DFT results

Crystal; Case; Method; Remark; lg θ_eq for molecular adsorption at 250 °C, with no reactions considered
amorphous SiO2 with 4.1 OH per nm²; "RuO4 adsorbed on a full inhibitor layer of butyltrihydroxysilane (bound by Si(nBu)(OH)3 + H* → SiC4H11O2* + H2O; 2.8 per nm²), 1.45 nm² cell, gas at 10 Pa"; transition-state theory on HSE06-D3(BJ)//r2SCAN+rVV10; "not checked against measurements; one patch of a glass that a learned potential made; the slab has a lower form; with estimated vibrations"; -7.6